Calculated properties

| Formula | Space group | System | Functional | Remark | Result |
|---|---|---|---|---|---|
| GeAs2 | Pbam | two-dimensional crystal, 1 layer | LDA | - | CBM depth below vacuum 4.07 eV |
| ordered GeS0.25Se0.75 | - | tellurium at the selenium position (TeSe) (site 1 of 2) in a sheet, 16.7% Te | HLE17 | - | ionization potential 5.56 eV |
| PbSb2O6-type MnSb2O6 | - | neutral manganese-on-antimony antisite defect (MnSb), 27-atom cell | WC | - | net μ_spin per cell 17 μB; maximum local spin moment 4.378 μB |
| CaMgLa2 | P4mm | (110) surface, 13.0 Å film | LDA | doubtful: it includes the strain energy of another functional's geometry | surface energy per unit area 0.75 J m⁻² |
| Mg-Pt-In compound MgPt2In | I4/mmm | neutral platinum-on-magnesium antisite defect (PtMg), 32-atom cell | HSE06 | - | near-Fermi-level density of states (DOS, window half-width ≈ 0.4 eV) 0.212 states/eV per atom |
| Sc-Ni-Ga compound ScNi5Ga7 | C2 | - | PBEsol | doubtful: the average over energy may be far from the value at the Fermi level itself, and can even change the other way | near-Fermi-level density of states (DOS, window half-width ≈ 0.4 eV) 0.511 states/eV per atom |
| In13Bi3 | Amm2 | neutral Bi vacancy (next to 2 Bi and 10 In), 32-atom cell | HSE06 | - | near-Fermi-level density of states (DOS, window half-width ≈ 0.4 eV) 0.411 states/eV per atom |
| Ta-Ru-Pt compound Ta2RuPt | I4/mmm | neutral platinum-on-tantalum antisite defect (PtTa), 32-atom cell, from the pure elements | LDA | doubtful: it includes the strain energy of another functional's geometry | E_f -0.25 eV |
| Sc5HfN4 (scandium hafnium nitride) | - | film, in (100) orientation,, about 13 Å thick (on the ordered crystal's own axes), with Bi for the outermost Sc | PBEsol | - | E_vac − E_F 3.88 eV |
| Mg2Pd9Au | P4/mmm | neutral Mg-on-Pd antisite (site 1 of 4), 24-atom cell, from the pure elements | MACE-MPA-0 (machine-learned potential) | - | E_f -1.92 eV |
| La2AsSb | P4/mmm | (110) surface, 12.6 Å film | r²SCAN+D3(BJ)-ATM | - | near-Fermi-level density of states (DOS, window half-width ≈ 0.2 eV) 0.049 states/eV per atom |
| La3N2S | P-3m1 | (11-20) surface, 3.8 Å film | r²SCAN | - | E_vac − E_F 2.55 eV |
| AlRaO6I | P312 | neutral aluminum self-interstitial (Al(i)), 27-atom cell | r²SCAN | doubtful: the cell's symmetry or starting geometry may have kept it from a lower structure | calculated widest gap in the density of states around E_F 1.264 eV; calculated energy of the lowest unoccupied state relative to the highest occupied state 0.000 eV |
| ordered CdS0.6Te0.4 | Cm | antimony at the tellurium position (SbTe), 1 in 6 | r²SCAN | doubtful: the moment doesn't fit the electron count, so bands are partly filled on this k-mesh | net μ_spin per cell 0.667 μB; maximum local spin moment 0.203 μB |
| MgCuMn3O8 (magnesium copper manganese oxide) | C2/m | bismuth at the manganese position (BiMn) (site 1 of 2), 1 in 6 | OFR2 | - | near-Fermi-level density of states (DOS, window half-width ≈ 0.4 eV) 0.294 states/eV per atom; DOS spin polarization near E_F 15.85 %; net μ_spin per cell 15.19 μB; maximum local spin moment 2.643 μB |
| Co-Ni-Al compound CoNi2Al2 | I4/mmm | (001) surface, 7.2 Å film | LDA | - | E_vac − E_F 5.10 eV |
| PtSbAs | P213 | (001) surface, 9.3 Å film | r²SCAN | - | mean nearest-neighbour (NN) spacing 2.511 Å; slab thickness between the outermost nuclei 7.743 Å; minimum atomic pair distance r_min 2.441 Å |
| MgPbSe2 | C2/m | (100) surface, 16.2 Å film | MS1 | - | ionization potential 4.36 eV |
| La-Pt-Ni compound LaPt4Ni | P-31m | iridium at the platinum position (IrPt) (6-fold site), 1 in 24 | SOGGA11 | doubtful: it includes the strain energy of another functional's geometry | substitution energy 0.69 eV |
| Ca2MnI6 (calcium manganese iodide) | - | neutral manganese vacancy (VMn) in a sheet, 36-atom cell | HSE06 | - | calculated widest gap in the density of states around E_F 4.020 eV; calculated energy of the lowest unoccupied state relative to the highest occupied state 0.100 eV; net μ_spin per cell 13 μB; maximum local spin moment 4.648 μB |
| BaGdO2 (barium gadolinium oxide) | R-3m | (11-20) surface, 3.5 Å film | r²SCAN | - | near-Fermi-level density of states (DOS, window half-width ≈ 0.2 eV) 0.254 states/eV per atom; DOS spin polarization near E_F 62.14 %; maximum local spin moment 6.849 μB |
| Sc2Cu2In | P4/mbm | (100) surface, 14.3 Å film | HSE06 | - | calculated band gap 0.00 eV |
| InAu2Sb | P-6m2 | (11-20) surface, 8.6 Å film | HSE06 | doubtful: it includes the strain energy of another functional's geometry | surface energy per unit area 0.65 J m⁻² |
| Hf-Au-Ag compound HfAu5Ag2 | Fmmm | - | SevenNet-l3i5 (machine-learned potential) | - | volume 18.4 Å³/atom |
| Y3C2 | R-3m | (11-20) surface, 5.4 Å film | HSE06 | - | E_vac − E_F 2.88 eV |
| Li3LaAs2 (lithium lanthanum arsenide) | P-3m1 | (10-10) surface, 14.9 Å film | vdW-DF2 | - | ionization potential 4.31 eV |
| KGaH2 (potassium gallium hydride) | Cmcm | (001) surface, 13.5 Å film | PET-OMat-S (machine-learned potential) | - | surface energy per unit area 0.45 J m⁻² |
| W2NbS5Te | - | neutral sulfur vacancy (VS) (site 4 of 5) in a sheet, 27-atom cell | HISS+SOC | doubtful | E_vac − E_F 5.17 eV |
| Al4In4P3As5 | Cm | neutral phosphorus-on-arsenic antisite defect (PAs) (site 2 of 5), 32-atom cell, from the pure elements | r²SCAN+D3(BJ) | doubtful: it includes the strain energy of another functional's geometry | E_f -0.07 eV |
| Zr4TiNbN6 | P3m1 | neutral N vacancy (site 6 of 6), 48-atom cell, from the pure elements | PBEsol | - | E_f 3.37 eV |
| TiIrGe | P-6m2 | (11-20) surface, 10.6 Å film | PBEsol | - | surface energy per unit area 2.24 J m⁻² |
| Zn3Cd3S2Se4 | P3m1 | neutral sulfur vacancy (VS) (next to 4 Cd), 48-atom cell, from the pure elements | r²SCAN+D4 | - | E_f 3.06 eV |